## untwisted (0°) InSe bilayer with AbbA BccB interlayer registry, under 1 GPa of vertical compressive stress, atomic planes lettered upward, capitals mark anions
optB86b-vdW results
remark: not checked against measurements
valence band edge referenced to the upper vacuum level: -5.756 eV
E_CBM w.r.t. the vacuum above the top surface: -4.794 eV

## gas-phase RuO(OH) fragmenting into Ru(OH) and atomic oxygen
PBE0-D3(BJ)//ωB97X-D3(BJ) results
remark: not checked against measurements; a ground state's spin is unsure
BDE at 0 K: 5.02 eV

## dissociative electron ionisation of an isolated RhF(NH₂) molecule giving neutral Rh(NH₂), F⁺ and 2 outgoing electrons
r2SCAN-D4//ωB97X-D3(BJ) results
remark: not checked against measurements; a ground state's spin is unsure
0 K thermochemical threshold energy: 21.94 eV

## reactant complex (MoO₂Br₂ + Si(NH₂)₄ → MoO(OSi(NH₂)₃)(NH₂)Br₂, gas phase), singlet; second reactant: a molecular model of an amino group; surface modeled: silicon nitride
PBE0-D3(BJ)//ωB97X-D3(BJ) results
remark: not checked against measurements
ΔH_298 with respect to the isolated reactants: -104.3 kJ/mol

## amorphous Ga-Zn-O with Ga:Zn = 1:1, O atom (bonded to 1 Ga and 2 Zn at 1.78 to 1.91 Å), sample 1, generated by quenching, no defect introduced
r2SCAN with semicore states results
remark: such values missed their lab check; a learned potential made the glass; the sign means little, as η is near 1
¹⁷O quadrupole coupling C_Q (eQV_zz/h): -4.94 MHz

## non-crystalline In–Ga–Zn oxide with [In]:[Ga]:[Zn] = 10:1:1, In atom (neighbours O at 2.08, 2.14, 2.26 and 2.26 Å; H at 1.76 Å; nearest metal In at 3.26 Å; 1.76 Å from the defect) at interstitial H (charge -1; as H on metal; nearest metals In at 1.8 Å, In at 2.1 Å, Ga at 2.9 Å, In at 3.6 Å and In at 3.7 Å)
LAK on r2SCAN geometries results
remark: such values missed their lab check, which had only other elements; a learned potential made the glass; usually not the lowest form at this charge
¹¹⁵In quadrupolar coupling constant C_Q: -379 MHz
EFG asymmetry parameter η: 0.64

## isolated neutral Pd–W atom pair, most stable electronic state found, E = 0 for the dissociated atoms
scalar-relativistic ωB97M-V results
remark: not checked against measurements
interatomic potential energy U(r) at r = 0.4 Å: 7666.2 eV
interatomic potential energy U(r) at r = 0.45 Å: 5303.5 eV
interatomic potential energy U(r) at r = 0.5 Å: 3741.4 eV
interatomic potential energy U(r) at r = 0.6 Å: 2010.3 eV
interatomic potential energy U(r) at r = 0.7 Å: 1147.8 eV
interatomic potential energy U(r) at r = 0.8 Å: 667.5 eV

## adsorbate-free Ru (0001) facet, surface Ru atom (bonded to 9 Ru, and to Cl of the adsorbate; level with the adsorbate-free surface's top heavy atom; one of 9 alike) beside reacted PCl3 (split into P (on Ru) and 3 × Cl (on Ru)), surface concentration Γ = 0.99 nm⁻²
r2SCAN ΔSCF on r2SCAN+rVV10 geometries results
remark: its lab check passed, but had no case like this; other products may be lower
ruthenium 3d5/2 electron binding energy below the Fermi level after calibration against a single experimental peak: 279.77 eV
ΔBE(Ru 3d5/2) vs. the substrate peak: -0.22 eV
initial-state component of the Ru 3d5/2 binding energy shift with respect to the substrate line: -0.17 eV
final-state contribution to the Ru 3d5/2 core-level shift relative to the substrate peak: -0.05 eV

## wurtzite GaN [P63mc], interstitial W, net spin 1 μB at charge +3 and 2 μB at charge +2, in a metastable form at charge +2
HISS results
remark: such barriers missed their lab check, and real ones can be far lower
Marcus activation energy for electron capture by the defect in charge state +3: 0.26 eV
Marcus activation energy for hole capture by the defect in charge state +2: 0.82 eV

## gas-phase SiH₃SiH fragmenting into Si(SiH₃) and atomic hydrogen
ωB97M-V//ωB97X-D3(BJ) results
remark: not checked against measurements
BDE at 0 K: 3.24 eV

## gaseous Ir(CO)(NH3)⁺, cation of: ammine(carbonyl)iridium
ωB97M-V//ωB97X-D3(BJ) results
ground-state 2S + 1 value: 3

## dissociative (e,2e) ionization of gas-phase SiH₂(CF₃) to CF₃⁺ and neutral SiH₂
CCSD(T)//ωB97X-D3(BJ) results
remark: not checked against measurements
0 K thermochemical threshold energy: 11.65 eV

## Si0.5Ge0.5(100)-(2×1), with one H on each dimer atom, etch step (*Si)SiF3 + HF(g) + H2O(g) → *SiH + H2O(g) + SiF4(g) (HF breaking the last Si-Si back bond, with H2O as the proton's relay; once the site has reacted with 2 HF), at a site where one Si atom starts bonded to F at 1.58, F at 1.59, F at 1.59, Si at 2.33 Å, 1.22 nm² cell
transition-state theory on rev-vdW-DF2//r2SCAN+rVV10 results
remark: r2SCAN+rVV10 missed its lab check on barriers; one random arrangement of the alloy
log10 of the surface reaction rate constant in s⁻¹ at 25 °C, from the adsorbed state: -10.0
log10 of the surface reaction rate constant in s⁻¹ at 250 °C, from the adsorbed state: -1.5
log10 of the surface reaction rate constant in s⁻¹ at 600 °C, from the adsorbed state: 3.0

## diamond cubic Si [Fd-3m], interstitial Ru, charge -1, spin 1/2, about D2d symmetry, nucleus: Si with 4 Si at 2.35 to 2.36 Å, 4.48 Å from the atom with the most spin, mean of 4 alike
HSE results
remark: the isotropic part lacks core polarization
isotropic ²⁹Si hyperfine parameter A_iso: 4.03 MHz
silicon-29 dipolar hyperfine coupling constant (A∥ − A_iso)/2: -0.45 MHz

## non-crystalline In–Ga–Zn oxide with [In]:[Ga]:[Zn] = 1:3:2, H atom (neighbours Zn at 1.77 Å (which has 4 O); nearest O at 2.46 and 2.54 Å) with the most spin in its sphere at interstitial H (charge 0; as H on metal; nearest metals Zn at 1.8 Å, Ga at 2.4 Å, Ga at 2.6 Å, Ga at 3.1 Å and Ga at 3.3 Å)
r²SCAN results
remark: a learned potential made the glass; this form is never the stable one in HSE06
¹H isotropic hyperfine coupling constant: 1084 MHz
principal hyperfine parameter A_ii of ¹H (smallest in magnitude): 1080 MHz
principal value of A(¹H) with the second-largest magnitude: 1084 MHz
largest-magnitude eigenvalue of the ¹H hyperfine matrix: 1087 MHz

## adsorbate-free Ir (111) facet, surface Ir atom (bonded to 9 Ir, and to C of the adsorbate; 0.2 Å above the adsorbate-free surface's top heavy atom) beside intact adsorbed MgCp2, surface concentration Γ = 0.98 nm⁻²
PBEsol ΔSCF on r2SCAN+rVV10 geometries results
remark: its lab check passed, but had no case like this; partly dissociated, with a bond stretched by over 18%
iridium 4f7/2 electron binding energy below the Fermi level after calibration against a single experimental peak: 60.52 eV
ΔBE(Ir 4f7/2) vs. the substrate peak: -0.29 eV

## a bilayer of α-In2Se3 (fourfold side up) on α-In2Se3 (fourfold side down) in AbBcA BaCcB stacking, at -4% biaxial strain, sites lettered from the bottom, anions in capitals
r2SCAN+rVV10 results
remark: not checked against measurements; a layer's own planes slip at some shifts, so it may keep its form only by symmetry
vertical distance between the nearest atomic planes of adjacent layers: 3.151 Å
potential step (top vacuum minus bottom vacuum): 12.7 mV
frequency of the shearing vibration between rigid layers: 11.1 1/cm
rigid-layer compressional mode frequency: 20.9 1/cm
V_top − V_bottom (mean electrostatic potential at each layer's atoms): 13.0 mV
2D electron density lost by the bottom layer to the top layer: -0.40 ×10¹² cm⁻²

## wurtzite ZnO, Rh on the Zn site (Rh_{Zn}), net magnetization 2 μB (q = +1), 3 μB (q = 0)
DD-r2SCAN results
generalized coordinate change ΔQ, charge states +1/0: 6.79 amu^½ Å
largest atom displacement on changing charge state, +1/0: 0.83 Å

## α-PbO2-type TiO2 with 2 In for Ti and 2 F for O in 8 formula units, lowest arrangement found, stress-free
LDA results
remark: the same calculation in r2SCAN+rVV10 missed its lab check; these methods wrongly put other TiO2 phases below rutile; the α-PbO2-type cell's phonons weren't tested
E − E_rutile: -40.2 meV per formula unit

## gaseous MoO(OMe)⁺, triplet, cation of: methoxooxomolybdenum
r2SCAN-D4//ωB97X-D3(BJ) results
remark: the singlet is spin-contaminated, so the true gap is probably about twice this
singlet–triplet splitting ΔE_ST (singlet minus triplet, no ZPE): 0.16 eV

## non-crystalline In–Ga–Zn oxide with [In]:[Ga]:[Zn] = 1:1:2, O atom (bonded to 1 In and 2 Zn; 2.95 Å from the defect) at interstitial H (charge -1; as H on metal; nearest metals Zn at 1.7 Å, In at 1.9 Å, Zn at 3.2 Å, Ga at 3.3 Å and Ga at 3.3 Å)
LAK on r2SCAN geometries results
remark: such values missed their lab check; a learned potential made the glass; usually not the lowest form at this charge
¹⁷O quadrupole coupling C_Q (eQV_zz/h): 3.38 MHz

## beta-Si₃N₄ [P6₃/m, hexagonal], Mn on the Si site (Mn_{Si}), charge -2, spin 5/2, about Cs symmetry, nucleus: Mn with 4 N at 1.97 to 1.99 Å, part of the defect and with the most spin
DD-PBE0 on HSE06 geometries results
remark: not checked against measurements
⁵⁵Mn NQCC (eQV_zz/h): 13.2 MHz

## amorphous HfO₂ at zero adsorbate coverage, reaction Hf(OCH3)2* + CH3OH(g) → Hf(OCH3)3* + H* (on O) at a top Hf atom (originally bonded to 5 O), A = 1.19 nm² per surface cell
ωB97M-V//r2SCAN+rVV10 results
remark: not checked against measurements; a state may be metastable; one patch of a glass that a learned potential made
ΔE_uptake of the ligand: -1.01 eV

## a free-standing (100) film of 6 cation layers cut from non-polar orthorhombic (Pbcn) Hf0.5Zr0.5O2, indexed on a 4.9 × 5.7 × 5.2 Å cell, Hf and Zr in alternate planes, at -1.5% biaxial strain, bare
r2SCAN+rVV10 results
remark: not checked against measurements
energy of the equally strained parent crystal relative to the unstrained bulk monoclinic (P21/c) phase: 138.9 meV per cation

## amorphous Al₂O₃ with 7.2 OH/nm², reaction O-H* + InMe3 → O-InMe2* + CH4 (InMe3 = trimethylindium), slab cell with a surface area of 1.11 nm²
r2SCAN+rVV10 results
remark: this method missed its lab check on barriers; one patch of a glass that a learned potential made; the slab has a lower form
transition-state energy referenced to the reactants at infinite separation: -0.94 eV

## wurtzite AlN with Sc on 33.3% of the cation sites, (0001) film at +2% biaxial strain, one quasi-random Al32Sc16N48 cell
GGA-PBEsol results
remark: not checked against measurements
ε_⊥^S (static, E ⊥ c): 10.26
κ_33 (static, fixed strain): 16.49

## Br-covered Mo(110) at a coverage of 7.2 Br atoms/nm², starting from the clean surface, reaction Br(g) → Br(surface), A = 0.84 nm² per surface cell
r2SCAN+rVV10 results
remark: this method missed its lab check
ΔE_r averaged over coverage from 0 to this value: -4.04 eV

## Ru on Zr's site in amorphous Cu50Zr50, mean over sites
RPBE on r2SCAN geometries results
remark: not checked against measurements; a learned potential made the glass; only 1 site gave a value
E_sub (vs. bulk Ru and bulk Zr): 0.11 eV

## non-crystalline In–Ga–Zn oxide with [In]:[Ga]:[Zn] = 3:2:1, In atom (neighbours O at 2.01, 2.14, 2.20 and 2.22 Å; H at 1.85 Å; nearest metal Ga at 2.86 Å; 1.85 Å from the defect) at an O vacancy holding one H (charge +1; as H on metal; the missing O was bonded to 3 In and 1 Ga; nearest metals In at 1.9 Å, In at 2.2 Å, In at 2.6 Å, Ga at 2.7 Å and In at 3.8 Å)
r2SCAN ΔSCF results
remark: not checked against measurements; a learned potential made the glass; without the cell's charged background, about 0.2 eV higher per unit of positive charge
ΔBE(In 3d) relative to the In mean in the defect-free film: 0.15 eV

## amorphous SiO2 with 4.1 OH per nm², band of the antisymmetric Si-O stretch of O bonded to two Si (the lower in wavenumber of 2 such; one mode per cell) at the reacting site after the step O-H* + O-SiCl3* → (O)2SiCl2* + HCl (earlier: SiCl4 binds at O-H and loses Cl as HCl), 1.5 nm² cell
rev-vdW-DF2 results
remark: such values missed their lab check in r2SCAN+rVV10; one small patch, and a learned potential made the glass; the product may have lower forms
harmonic frequency ω: 938 1/cm

## formation of the RuF⁺/OH⁻ ion pair in electron collisions with free RuF(OH) molecules
PBE0-D3(BJ)//ωB97X-D3(BJ) results
remark: not checked against measurements
0 K thermochemical threshold energy: 10.70 eV

## reaction BC* → B* + C* on Si-terminated MnP-type RhSi(011) (axes b < a < c)
rev-vdW-DF2 results
remark: not checked against measurements
ΔE of reaction with adsorbates at infinite separation: 1.08 eV